MACE-MPA-0 (machine-learned potential) predicts that monoclinic CaCuSbTe3 [P21/m, monoclinic] (remark: doubtful: it relaxed to a cell whose proportions differ from the given one's by over 8%; without LO-TO splitting) has a highest phonon wavenumber at q = 0 (without LO–TO splitting) of 162 cm-1.

PET-OMat-S (machine-learned potential) gives NaRhSe2 [R-3m] (remark: without LO-TO splitting) a highest phonon wavenumber at q = 0 (without LO–TO splitting) of 222 cm-1.

MACE-MPA-0 (machine-learned potential) predicts that CdPbAs2 [Ama2] (remark: without LO-TO splitting) has a highest phonon wavenumber at q = 0 (without LO–TO splitting) of 205 cm-1.

PET-MAD-S 1.6 (machine-learned potential) predicts that ZnAt2 [I-42d] (remark: doubtful: it relaxed to a cell whose proportions differ from the given one's by over 8%; without LO-TO splitting) has a highest phonon wavenumber at q = 0 (without LO–TO splitting) of 164 cm-1.

PET-OMAD-S (machine-learned potential) predicts that tetragonal Ti4VGe3 [I4/mcm, tetragonal] (remark: without LO-TO splitting) has a highest phonon wavenumber at q = 0 (without LO–TO splitting) of 338 cm-1.

PBEsol predicts that tetragonal Lu4CGa2 [I4/mmm, tetragonal] (remark: without LO-TO splitting) has a highest phonon wavenumber at q = 0 (without LO–TO splitting) of 504 cm-1.

MACE-MPA-0 (machine-learned potential) predicts that tetragonal Ta8Ru3Mg [P4/mmm, tetragonal] (remark: without LO-TO splitting) has a highest phonon wavenumber at q = 0 (without LO–TO splitting) of 246 cm-1.

PET-OMAD-S (machine-learned potential) predicts that rhombohedral In4B3As7 [R3m, rhombohedral] (remark: without LO-TO splitting) has a highest phonon wavenumber at q = 0 (without LO–TO splitting) of 610 cm-1.

MACE-MPA-0 (machine-learned potential) predicts that tetragonal LaCu2Ga2 [P4/nmm, tetragonal] (remark: without LO-TO splitting) has a highest phonon wavenumber at q = 0 (without LO–TO splitting) of 183 cm-1.

MACE-MPA-0 (machine-learned potential) predicts that tetragonal Ru4Cu [I4/m, tetragonal] (remark: without LO-TO splitting) has a highest phonon wavenumber at q = 0 (without LO–TO splitting) of 197 cm-1.

PBEsol gives orthorhombic Pd2Bi [Cmc21, orthorhombic] (remark: without LO-TO splitting) a highest phonon wavenumber at q = 0 (without LO–TO splitting) of 174 cm-1.

SevenNet-0 (machine-learned potential) predicts that rhombohedral ordered Al0.125Sc0.875N [R-3m, rhombohedral] (remark: without LO-TO splitting) has a highest phonon wavenumber at q = 0 (without LO–TO splitting) of 707 cm-1.